Q: What does DFT-LDA give for an ultrathin sheet of Ag1 F1?
A: The work function is 7.32 eV.

Q: What does TM give for an ultrathin sheet of Am1 Br1 O1 (+0.75% biaxial strain in its plane) (remark: doubtful)?
A: The work function is 5.19 eV.

Q: What does DFT-LDA give for a sheet of Sn2SeTe (-1.2% biaxial strain in its plane) (remark: doubtful)?
A: The work function is 3.91 eV.

Task: estimate the DFT-LDA result for an ultrathin sheet of Se3 Sn4 Te5 (remark: doubtful).
Answer: work function 5.65 eV

Q: What does DFT-LDA give for an ultrathin sheet of Nb1 Se4 Sn1?
A: The work function is 5.68 eV.

Task: estimate the DFT-LDA result for an ultrathin sheet of Ni1 O1.
Answer: work function 5.31 eV

Task: estimate the WC result for an ultrathin sheet of Cl3 Ti1 (+1% uniaxial strain along a shortest lattice vector).
Answer: work function 5.07 eV

Task: estimate the DFT-LDA result for an ultrathin sheet of Hf1 S2 Se2 Ta1 (+2.4% biaxial strain in its plane).
Answer: work function 5.24 eV

Q: What does DFT-LDA give for an ultrathin sheet of S2 Ti1 (remark: doubtful)?
A: The work function is 5.86 eV.

Task: estimate the DFT-LDA result for an ultrathin sheet of Mo1 S2 Se2 Ta1 (+4% uniaxial strain along a shortest lattice vector) (remark: doubtful).
Answer: work function 6.10 eV

Task: estimate the r2SCAN meta-GGA result for a sheet of Ge2S3Te.
Answer: work function 5.35 eV

Task: estimate the r2SCAN-L result for a sheet of HfZrTaS6 (+1.2% biaxial strain in its plane).
Answer: work function 5.17 eV

Task: estimate the PBEsol+SOC result for an ultrathin sheet of I1 N1 W1.
Answer: work function 3.43 eV

Q: What does DFT (PBEsol) give for an ultrathin sheet of Ge12 Mg1?
A: The work function is 4.54 eV.

Q: What does DFT-LDA give for an ultrathin sheet of Hf1 S2 Te2 Zr1 (+0.5% uniaxial strain in its plane, at right angles to a shortest lattice vector)?
A: The work function is 5.28 eV.

Task: estimate the DFT (PBEsol) result for an ultrathin sheet of Ga1 Ge1 In1 Te4 (on the lattice of GeBiGaTe4) (remark: doubtful).
Answer: work function 5.15 eV

Q: What does DFT (PBEsol) give for an ultrathin sheet of Br3 Pu1 (remark: doubtful)?
A: The work function is 5.41 eV.

Q: What does DFT (PBEsol) give for an ultrathin sheet of In2 Se4 Zn1 (remark: doubtful)?
A: The work function is 6.30 eV.

Task: estimate the rSCAN result for an ultrathin sheet of Mo1 Te2 (+3.2% biaxial strain in its plane).
Answer: work function 4.99 eV

Task: estimate the r2SCAN meta-GGA result for an ultrathin sheet of Nb2 S3 Te1 (remark: doubtful).
Answer: work function 5.94 eV

Q: What does rev-vdW-DF2 give for an ultrathin sheet of Bi4 Ge1 Se8 Sn1 (remark: doubtful)?
A: The work function is 5.79 eV.

Q: What does DFT (PBEsol) give for an ultrathin sheet of Hf1 Se8 Ti2 Zr1?
A: The work function is 5.33 eV.

Q: What does r2SCAN meta-GGA give for an ultrathin sheet of Mo1 Re1 S4 (+1.5% biaxial strain in its plane)?
A: The work function is 4.43 eV.

Q: What does WC give for a sheet of NbS2?
A: The work function is 5.28 eV.

Q: What does HSE06 hybrid DFT give for an ultrathin sheet of Nb2 S2 Se1 Te1 (remark: doubtful)?
A: The work function is 5.94 eV.

Task: estimate the MVS result for an ultrathin sheet of S2 Se2 Ta1 Ti1 (remark: doubtful).
Answer: work function 6.03 eV

Task: estimate the r2SCAN meta-GGA result for an ultrathin sheet of Au3 Ga3 Se4 Te2 (remark: doubtful).
Answer: work function 5.40 eV

Q: What does DFT (PBEsol) give for an ultrathin sheet of Mg1 Si12?
A: The work function is 4.66 eV.

Task: estimate the DFT (PBEsol) result for a sheet of AgSbGa2S5 (+2% biaxial strain in its plane) (remark: doubtful: the k-mesh, or the interpolation on it, may be too coarse).
Answer: work function 4.14 eV

Task: estimate the r2SCAN meta-GGA result for a sheet of TiTe2.
Answer: work function 4.94 eV

Task: estimate the DFT-LDA result for an ultrathin sheet of Mo2 Re1 S8 W1 (-1% uniaxial strain along a shortest lattice vector).
Answer: work function 4.33 eV

Task: estimate the DFT (PBEsol) result for an ultrathin sheet of Se4 Sn1 Zr1 (-0.5% biaxial strain in its plane).
Answer: work function 5.84 eV